Simulation summary

transition-state theory on r²SCAN+rVV10 predicts that the reaction MoCl5 → MoCl4* + Cl* at a full inhibitor layer of acetylacetone (enol) (bound by Hacac → C5H7O2* + ½ H2; 3.4 per nm²) on bare TiN(100) (1.78 nm² cell, gas at 10 Pa) (remark: not checked against measurements; a product has no bond to the surface, and might desorb; each molecule is taken to wait as the bound ion; the adsorbed precursor is ionized, so this holds only at about one per cell; the product can fall back, so it assumes a further step that takes 1 s; with estimated vibrations) has a log10 of the net rate per site in s⁻¹, ignoring competing reactions (250 °C) of -4.5, a log10 of the net rate per site in s⁻¹, ignoring competing reactions (400 °C) of -3.9 and a log10 of the net rate per site in s⁻¹, ignoring competing reactions (550 °C) of -3.6.

binary-encounter-Bethe (BEB) theory on Hartree-Fock orbitals with an ωB97M-V threshold gives gaseous MoMe3 (name: trimethylmolybdenum) (remark: not checked against measurements; Hartree-Fock's electronic state may differ from DFT's) a total electron-impact ionization cross section at 8 eV of 0.0429 Å², a total electron-impact ionization cross section at 10 eV of 0.292 Å², a total electron-impact ionization cross section at 12 eV of 0.975 Å², a total electron-impact ionization cross section at 15 eV of 2.55 Å², a total electron-impact ionization cross section at 20 eV of 6.13 Å² and a total electron-impact ionization cross section at 30 eV of 10.7 Å².

ωB97M-V/SMD//B3LYP-D4 predicts that the second transition state in the aqueous cleavage of the Ge-O bond of GeF3-OSiH3 (a cluster model of SiGe's oxide) by HF with H3O⁺ (3 further explicit waters, etchant at 1 mol/L, its parts already together, associative path; at this point: Ge-O forms and H transfer) has a Ge-O Wiberg bond order (bond to the leaving group) of 0.63, an intrinsic atomic orbital charge on the central Ge of 1.91 e, an intrinsic atomic orbital charge on the leaving O of -0.94 e and a Ge-O Wiberg bond order (forming bond) of 0.05.

optB88-vdW//rev-vdW-DF2 predicts that the Si-terminated C49-TiSi₂(021) slab (cell edges a < c < b) with adsorbed SiH₃F (remark: the same calculation in rev-vdW-DF2 missed its lab check on binding energies) has a harmonic free energy of adsorption at 10 Pa (200 °C) of 0.78 eV, a harmonic free energy of adsorption at 10 Pa (300 °C) of 1.01 eV and a harmonic free energy of adsorption at 10 Pa (400 °C) of 1.23 eV.

DFT-LDA gives bilayer WSe₂ (0° twist, halfway between AbA BcB and AbA CaC) (under -1% biaxial strain, stacking listed bottom to top, anions in uppercase) (remark: not checked against measurements) an energy relative to AbA BcB stacking of 17.64 meV per unit cell and an interlayer spacing between the facing atomic planes of 3.240 Å.

HSE06 on r²SCAN geometries predicts that a Zn atom (bonded to 4 O; 2.57 Å from the defect) at interstitial H (charge -1; as a hydroxyl; nearest metals Zn at 2.5 Å, Zn at 2.6 Å, Zn at 2.7 Å, Zn at 3.0 Å and Zn at 3.0 Å) in a-GaZnO (Ga:Zn = 1:5) (remark: such values missed their lab check; a learned potential made the glass; it may ionize in a larger cell; metals trap two of the electrons, and in HSE06 such forms are almost never as stable as charge +1) has a quadrupole coupling C_Q of ⁶⁷Zn of 22.5 MHz.

scalar-relativistic PBE0 gives a neutral O atom interacting with a neutral Se atom in vacuum (lowest-energy state found, zero impact parameter, as a function of c.m. collision energy) (remark: not checked against measurements) a distance of closest approach (at 1000 eV) of 0.4091 Å and a distance of closest approach (at 3000 eV) of 0.2636 Å.

PBE0-D3(BJ) predicts that the gas-phase reaction Ga(OMe)3 → GaH(OMe)2 + HCHO (remark: not checked against measurements) has a reaction enthalpy at 298 K of 126.2 kJ/mol and a reaction entropy at 298 K and 1 bar of 150 J/(mol K).

HSE06 hybrid DFT predicts that a substitutional magnesium impurity at the hafnium site in hafnium zirconate (HfZrO₄) (space group Pc) (N↑ − N↓ equivalent to 1 μB at q = -1 and 0 μB at q = -2) (remark: one charge is never the lowest (negative U); the host also self-traps holes; such energies were too low in their lab check) has a vertical photoionization energy (hole release from charge -1) of 2.51 eV.

HSE06 on r²SCAN geometries predicts that an O atom (bonded to 2 In and 1 Ga; 3.28 Å from the defect) at an O vacancy (charge 0; the missing O was bonded to 2 In, 1 Ga and 1 Zn; nearest metals Zn at 1.5 Å, In at 1.9 Å, Ga at 2.5 Å, In at 2.6 Å and Zn at 3.1 Å) in amorphous In-Ga-Zn oxide (In:Ga:Zn = 2:1:2) (remark: such values missed their lab check; a learned potential made the glass) has a quadrupole coupling C_Q of ¹⁷O of 5.47 MHz.

rev-vdW-DF2 predicts that the reaction Ru(Me-amd)2* + H* → Ru(Me-amd)* + HMe-amd* on Al-terminated RuAl(100) (HMe-amd: N,N'-dimethylacetamidine, Me-amd: N,N'-dimethylacetamidinate) (remark: this method missed its lab check; only an estimate, as no saddle converged) has an activation barrier from the separately adsorbed reactants of 1.98 eV.

HSE06 on r²SCAN geometries gives an O atom (bonded to 2 Ga and 2 Zn; 3.24 Å from the defect) at an O vacancy (charge +2; the missing O was bonded to 1 In, 1 Ga and 2 Zn; nearest metals Ga at 2.0 Å, Zn at 2.1 Å, Zn at 2.6 Å, In at 2.7 Å and Zn at 3.2 Å) in amorphous mixed oxide of indium, gallium and zinc in the atomic proportions 1:1:4 (remark: such values missed their lab check; a learned potential made the glass; includes a lasting rearrangement of the glass) a quadrupole coupling C_Q of ¹⁷O of 3.01 MHz.

optB88-vdW//rev-vdW-DF2 predicts that the CHCC/Cu(111) adsorption system (remark: the same calculation in rev-vdW-DF2 missed its lab check) has a formation energy (against CH4(g) and H2(g)) of 6.00 eV.

RPBE//rev-vdW-DF2 predicts that CH₃NC(CH₃)NCH₂ adsorbed on the Co/Si-terminated CoSi(100) surface (remark: the same calculation in rev-vdW-DF2 missed its lab check) has an adsorption energy (negative if bound) of -1.82 eV and a formation energy (against CH4(g), NH3(g) and H2(g)) of 4.96 eV.

PBE0-D3(BJ) predicts that the gas-phase reaction TiFCl3 → TiFCl2 + Cl has a Ti-Cl distance to the leaving ligand in the reactant of 2.167 Å, a total Wiberg-Mayer bond order to the leaving ligand of 1.07, a relaxed force constant of the bond that breaks of 269 N/m, a Bader charge on the leaving ligand in the reactant of -0.52 e and an electronic dissociation energy to unrelaxed fragments of 411 kJ/mol.

r²SCAN+rVV10 predicts that the ligand transfer F* + SiCl3(CH3) → Cl* + SiFCl2(CH3), which hands Cl to a top Al atom (originally bonded to 6 F) on α-AlF3(01-12) at its sixfold site (1.92 nm² cell) (remark: the saddle may be that of another motion) has a zero-point correction to the activation barrier (from the adsorbed state) of -0.02 eV and a zero-point correction to the transition-state energy (relative to the separated reactants) of 0.01 eV.